Q: What does DFT-PBEsol give for NbMnFeGa in P-43m (constrained to the VMnFeGa lattice) (remark: doubtful)?
A: The density of states within about 0.4 eV of the Fermi level is 0.853 states/eV per atom.

Q: What does DFT (LDA) give for MoMnAs in P-43m?
A: The density of states within about 0.4 eV of the Fermi level is 0.488 states/eV per atom.

Q: What does r2SCAN+D3(BJ) give for NbMo3Se5Te3 in P3m1?
A: The density of states within about 0.4 eV of the Fermi level is 0.173 states/eV per atom, the spin polarisation near the Fermi level is -11.49 % and the largest spin moment on one atom is 0.498 μB.

Q: What does optB88-vdW give for NbW3Se5Te3 in P3m1 (-3% uniaxial strain along [0001])?
A: The density of states within about 0.4 eV of the Fermi level is 0.252 states/eV per atom.

Task: estimate the DFT-PBEsol result for Ba3SrNi2P2O12 in P-4m2.
Answer: density of states within about 0.4 eV of the Fermi level 0.472 states/eV per atom, spin polarisation near the Fermi level -59.42 % and largest spin moment on one atom 1.704 μB

Task: estimate the DFT-PBEsol result for Nb4Mn4Ni4Tl3Ga in P-43m (constrained to the Nb4Mn4Ni4Al3Ga lattice).
Answer: density of states within about 0.4 eV of the Fermi level 0.943 states/eV per atom

Task: estimate the DFT-PBEsol result for Ba4Li8SnBiAs6 in I-42m.
Answer: density of states within about 0.4 eV of the Fermi level 0.393 states/eV per atom

Q: What does hybrid DFT (HSE06) give for SbIr7 in Fm-3m?
A: The density of states within about 0.4 eV of the Fermi level is 0.527 states/eV per atom.